DFT results

Formula & Space group & Theory & Remark & Atomic volume [Å3/atom] \\
\hline
Mg4Pt2Ag & R-3m & PET-OMat-S (machine-learned potential) & - & 18.5 \\
MgMn$_2$HgSTe$_3$ & Pm & PET-OMat-S (machine-learned potential) & not the ground state & 31.0 \\